Simulation summary

At the DFT-r2SCAN level, the (110) surface of SiCCl3F3 (C2/m) shows a surface formation energy of 0.03 J m-2.
At the r2SCAN+rVV10 level, the (001) facet of NbXe<sub>8</sub>I<sub>7</sub>F<sub>56</sub> (#79) shows a surface formation energy of 0.14 J m-2.
According to DFT-r2SCAN, the (210) facet of BeGeN<sub>2</sub> (#33) has a surface formation energy of 2.29 J m-2.
According to r2SCAN+rVV10, the (0001) facet of Pt<sub>3</sub>Bi<sub>4</sub>Te<sub>2</sub> (#157) has a surface formation energy of 0.43 J m-2.